Calculated properties

crystal & space group & method & result & experiment \\
\hline
SrMnO3 & C2/m & r2SCAN+U shifted to the HSE06 gap & refractive index nearly perpendicular to (100) at a wavelength of 589 nm 2.12; RI at 589 nm (vibration direction 5° from b) 2.13; refractive index at 589 nm for light polarized along c 2.44 & - \\
Ba$_4$CuRe$_2$O$_{12}$ & C2/m & r2SCAN shifted to the HSE06 gap & refractive index at 589 nm for light polarized at 44° to a 2.26; refractive index at 589 nm at 27° to the c axis 2.32; refractive index at 589 nm for light polarized along b 2.35 & - \\
Cs4LaCe3S8 & R-3m & r2SCAN+rVV10 shifted to the HSE06 gap & index of refraction at 589 nm for light polarized perpendicular to the c-axis 2.09; refractive index at 589 nm for light polarized along c 2.01 & - \\
LiPuClF$_4$ & C2/m & r2SCAN shifted to the HSE06 gap & refractive index at 589 nm for light polarized along b 1.60; refractive index at 589 nm at 3° to the c axis 1.72; refractive index nearly perpendicular to (100) at a wavelength of 589 nm 1.86 & - \\
MnNbCl6 & C2/c & r2SCAN+U+rVV10 shifted to the HSE06 gap & refractive index at 589 nm for light polarized along b 1.58; refractive index at 589 nm for light polarized at 20° to a 1.79; refractive index at 589 nm at 20° to the c axis 1.93 & - \\
RbCu$_3$Se$_2$ & P$\bar{3}$m1 & r2SCAN+rVV10 shifted to the HSE06 gap & index of refraction at 589 nm for light polarized perpendicular to the c-axis 2.72; refractive index at 589 nm for light polarized along c 2.27 & - \\
TlAgTeCl$_6$ & P312 & r2SCAN shifted to the HSE06 gap + spin-orbit coupling & index of refraction at 589 nm for light polarized perpendicular to the c-axis 2.27; refractive index at 589 nm for light polarized along c 2.23 & - \\
CrCmPoO6 & P-31c & r2SCAN shifted to the HSE06 gap & index of refraction at 589 nm for light polarized perpendicular to the c-axis 4.38; refractive index at 589 nm for light polarized along c 2.51 & - \\
modified pyrochlore RbFe$_2$F$_6$ & - & r2SCAN+U shifted to the HSE06 gap & refractive index at 589 nm for light polarized along a 1.56; refractive index at 589 nm for light polarized along b 1.54; refractive index at 589 nm for light polarized along c 1.58 & - \\
RbPSe$_2$S & Immm & r2SCAN+rVV10 shifted to the HSE06 gap & refractive index at 589 nm for light polarized along a 2.67; refractive index at 589 nm for light polarized along b 2.13; refractive index at 589 nm for light polarized along c 2.41 & - \\
C$_{10}$H$_4$Br$_4$N$_2$ & P$\bar{1}$ & r2SCAN+rVV10 shifted to the HSE06 gap & RI at 589 nm (vibration direction 42° from b) 1.85; refractive index at 589 nm at 40° to the c axis 1.90; refractive index at 589 nm for light polarized at 45° to a 1.99 & - \\
Sr$_3$ZnSi$_2$ & P2$_1$/c & r2SCAN shifted to the HSE06 gap & refractive index at 589 nm for light polarized at 8° to a 3.44; refractive index at 589 nm for light polarized along b 3.59; refractive index n for 589 nm light polarised almost normal to the a–b plane 3.69 & - \\
RbLi2CeBr6 & R-3 & r2SCAN+U shifted to the HSE06 gap & index of refraction at 589 nm for light polarized perpendicular to the c-axis 1.62; refractive index at 589 nm for light polarized along c 1.60 & - \\
GdCuOTe & P4/nmm & r2SCAN shifted to the HSE06 gap & index of refraction at 589 nm for light polarized perpendicular to the c-axis 2.96; refractive index at 589 nm for light polarized along c 2.91 & - \\
Fr$_2$SrTa$_2$O$_7$ & I4/mmm & r2SCAN shifted to the HSE06 gap & index of refraction at 589 nm for light polarized perpendicular to the c-axis 2.02; refractive index at 589 nm for light polarized along c 2.06 & - \\
CaTa$_2$O$_6$ & C2/m & r2SCAN shifted to the HSE06 gap & refractive index at 589 nm for light polarized along b 1.90; refractive index at 589 nm at 8° to the c axis 1.91; refractive index nearly perpendicular to (100) at a wavelength of 589 nm 2.05 & - \\
GdTa$_3$O$_9$ & Pnma & r2SCAN shifted to the HSE06 gap & refractive index at 589 nm for light polarized along a 2.22; refractive index at 589 nm for light polarized along b 2.29; refractive index at 589 nm for light polarized along c 2.20 & - \\
ThSiO4 & I41/amd & r2SCAN shifted to the HSE06 gap & index of refraction at 589 nm for light polarized perpendicular to the c-axis 1.81; refractive index at 589 nm for light polarized along c 1.86 & refractive index = 1.8 (tetragonal, at 589 nm, in the basal plane), refractive index = 1.885 (thorite, at 589 nm, along c, synthetic) \\
C$_{36}$H$_{22}$F$_{10}$ & P$\bar{1}$ & r2SCAN+rVV10 shifted to the HSE06 gap & RI at 589 nm (vibration direction 44° from b) 1.52; RI at 589 nm (vibration direction 47° from b) 1.94; refractive index at 589 nm for light polarized at 43° to a 4.58 & - \\
Bi3AuO6 & P2/m & r2SCAN shifted to the HSE06 gap & refractive index at 589 nm for light polarized at 33° to a 2.44; refractive index at 589 nm for light polarized along b 2.61; refractive index at 589 nm at 23° to the c axis 2.64 & - \\
C15H9I2N & P-1 & r2SCAN+rVV10 shifted to the HSE06 gap & RI at 589 nm (vibration direction 38° from b) 1.76; refractive index at 589 nm for light polarized at 6° to a 2.09; refractive index at 589 nm at 17° to the c axis 2.24 & - \\
PdSb$_2$F$_{12}$ & P$\bar{1}$ & r2SCAN+rVV10 shifted to the HSE06 gap & refractive index at 589 nm at 16° to the c axis 1.52; RI at 589 nm (vibration direction 31° from b) 1.58; refractive index at 589 nm for light polarized at 50° to a 1.63 & - \\
thiourea phase V (CH$_4$N$_2$S) & - & r2SCAN+rVV10 shifted to the HSE06 gap & refractive index at 589 nm for light polarized along a 1.70; refractive index at 589 nm for light polarized along b 1.91; refractive index at 589 nm for light polarized along c 1.95 & - \\
BaCu2F8 & C2 & r2SCAN shifted to the HSE06 gap & refractive index at 589 nm for light polarized along b 1.59; refractive index at 589 nm at 12° to the c axis 1.72; refractive index at 589 nm for light polarized at 22° to a 1.83 & - \\